Calculated properties

We ran GGA-PBE on wurtzite ZnSe (P63mc) (+3% biaxial strain in the (0001) plane) and found that its relative change in the (0001) interplanar spacing is -1.596 %. We ran rev-vdW-DF2 on BiGaGeTe4 (R3m, #160) (under biaxial strain of +1% in the (0001) plane) and found that its relative change in the (0001) interplanar spacing is -1.270 %.